Task: estimate the r2SCAN ΔSCF result for a nearest-neighbor Si_Zn–N_O pair in ZnO (zinc(II) oxide) (charge +1, atom: O with 1 Si at 1.69 Å and 3 Zn at 2.09 to 2.14 Å, 1.7 Å from the defect) (remark: such values missed their lab check).
Answer: O 1s core-level shift relative to the perfect crystal 1.53 eV, initial-state O 1s binding-energy shift with respect to the pristine crystal 1.24 eV and final-state contribution to the O 1s core-level shift relative to the perfect crystal 0.29 eV

Q: What does r2SCAN ΔSCF give for the O atom (of those within 4 Å) whose 1s level changes most at an O vacancy holding one H (charge -1; with two electrons trapped on metals) in a-InGaZnO4 obtained at a quenching rate of 270 K ps⁻¹ (remark: not checked against measurements; a learned potential made the glass; without the cell's charged background, about 0.2 eV higher per unit of positive charge; most sites may ionize in a larger cell; some sites aren't minima in HSE06; most sites include a lasting rearrangement of the glass; most sites are probably less stable than at charge +1)?
A: The O 1s core-level shift (CLS) averaged over 22 sites and referenced to the mean O binding energy in the defect-free film is -0.33 eV, the shift in O 1s core-electron binding energy (ΔCEBE) from the O average of the film without defects, minimum of 22 sites is -1.50 eV, the O 1s BE shift vs. the defect-free film's O mean (highest of 22 sites) is 0.81 eV, the O 1s XPS binding energy shift from the oxygen average of the defect-free film, mean of the 3 sites coordinated to 1 In and 2 Ga is -0.06 eV and the O 1s core-level shift (CLS) averaged over the 3 sites with 1 In, 1 Ga and 1 Zn as bonded neighbours, referenced to the mean O binding energy in the defect-free film is -0.34 eV.

Task: estimate the r2SCAN ΔSCF on HSE06 geometries result for an O atom (bonded to 1 H at 1.00 Å, 1 Ga at 1.87 Å and 1 Zn at 1.97 Å; bonded to the added H; 2.5 Å into the amorphous In3GaZn2O8 from the interface) at an O vacancy with added 2 H (charge +4; 0.3 Å into the amorphous In3GaZn2O8 from the interface) in a stack of amorphous Al2O3 on amorphous In3GaZn2O8 (remark: atoms' shifts narrowly missed their lab check; one small model of the interface; includes a wider rearrangement of the stack; the passivant doesn't stay bonded at the defect; a lower structure may be missing).
Answer: O 1s CLS vs. the same atom with the defect absent 1.99 eV

Task: estimate the PBEsol ΔSCF on r2SCAN geometries result for a nearest-neighbor H_i–B_Si pair in Si2N2O (disilicon dinitride oxide) (Cmc21) (charge 0, atom: O with 1 H at 0.96 Å and 1 Si at 1.64 Å, 1.0 Å from the defect) (remark: such values missed their lab check).
Answer: O 1s core-level shift relative to the perfect crystal 0.47 eV

Task: estimate the HSE06 ΔSCF on r2SCAN geometries result for an O atom (neighbours In at 2.11 Å (which has 5 O), In at 2.16 Å (5 O), In at 2.25 Å (5 O), In at 2.37 Å (5 O); 2.83 Å from the defect) at an O vacancy holding one H (charge +1; as H on metal; the missing O was bonded to 4 In; nearest metals In at 2.1 Å, In at 2.2 Å, In at 2.3 Å, In at 3.0 Å and Ga at 3.3 Å) in amorphous InGaO_x (In/Ga = 3/1) (remark: not checked against measurements; a learned potential made the glass; without the cell's charged background, about 0.2 eV higher per unit of positive charge).
Answer: oxygen 1s core-level binding energy minus its mean value in the film without defects 0.02 eV

Q: What does r2SCAN ΔSCF on HSE06 geometries give for an O atom (bonded to 3 Al at 1.85 to 1.90 Å; 2.4 Å from the defect's centre; 1.3 Å into the amorphous Al2O3 from the interface at the N face (000-1) of Al0.25Ga0.75N) at an O vacancy (charge +1; spin moment 1 μB; 3.2 Å into the amorphous Al2O3 from the interface at the N face (000-1) of Al0.25Ga0.75N) in a stack of Al0.25Ga0.75N(0001) with an overlayer of Al2O3 (remark: atoms' shifts narrowly missed their lab check; one small model of the interface; the glass has partly ordered; the mean of any spin-split line)?
A: The O 1s CLS vs. the same atom with the defect absent is 0.57 eV.

Task: estimate the HSE06 ΔSCF on r2SCAN geometries result for an O atom (neighbours Ga at 1.84 Å (which has 4 O), Ga at 1.90 Å (5 O), Ga at 1.91 Å (5 O)) in amorphous Ga2O3 (defect-free, quenched sample 1) (remark: not checked against measurements; a learned potential made the glass).
Answer: oxygen 1s core-level binding energy minus its mean value in the film without defects 0.20 eV

Q: What does r2SCAN ΔSCF on HSE06 geometries give for an O atom (bonded to 3 Al at 1.79 to 1.93 Å; 3.6 Å into the amorphous Al2O3 from the interface) in a stack of amorphous Al2O3 on amorphous InGaZn4O7 (remark: atoms' shifts narrowly missed their lab check; one small model of the interface; includes this model's interface dipole)?
A: The core-level shift (CLS) of O 1s from its mean binding energy at interior sites of the amorphous InGaZn4O7 is 0.75 eV.

Q: What does r2SCAN ΔSCF on r2SCAN+rVV10 geometries give for an O atom (in a molecule with no bond to the surface; bonded to C; accepting an H bond from N) of intact adsorbed HCOOH on Si3N4 (amorphous, 4.3 NH2 + 4.3 NH per nm²) (adsorbate coverage of 0.86 per nm²) (remark: not checked against measurements; one small patch, and a learned potential made the glass; the surface is metastable, as it has a lower form; less sure, as electrons probably drifted into a level that the hole pulls down)?
A: The O 1s CLS vs. C-bonded O in gas-phase HCOOH is -2.74 eV and the final-state term of ΔBE(O 1s) vs. gas-phase HCOOH (reference O bonded to C) is -1.65 eV.

Task: estimate the PBEsol ΔSCF on r2SCAN geometries result for Sn_Hf in zircon-type hafnium orthosilicate (charge 0, atom: O with 1 Si at 1.63 Å, 1 Sn at 2.09 Å and 1 Hf at 2.26 Å, 2.1 Å from the defect) (remark: such values missed their lab check).
Answer: O 1s core-level shift relative to the perfect crystal 0.12 eV

Q: What does HSE06 ΔSCF on r2SCAN geometries give for a nearest-neighbor V_O–V_La pair in A-lanthana (charge -1, on the O site with 4 La at 2.37 to 2.45 Å, atom: O with 3 La at 2.28 to 2.33 Å, 2.5 Å from the defect) (remark: such values missed their lab check)?
A: The O 1s XPS chemical shift vs. the equivalent site in the defect-free crystal is -0.56 eV and the O 1s core-level binding energy shift relative to the average over O sites in the perfect crystal is -0.43 eV.

Q: What does HSE06 ΔSCF on HSE06+D3(BJ) geometries give for an O atom (bonded to 2 Al at 1.70 to 1.73 Å with an angle of 130°; 1.9 Å into the amorphous Al2O3 from the interface) in a stack of monolayer MoS2 capped with amorphous Al2O3 (remark: atoms' shifts narrowly missed their lab check; one small model of the interface)?
A: The core-level shift (CLS) of O 1s from its mean binding energy at interior sites of the amorphous Al2O3 is -1.17 eV.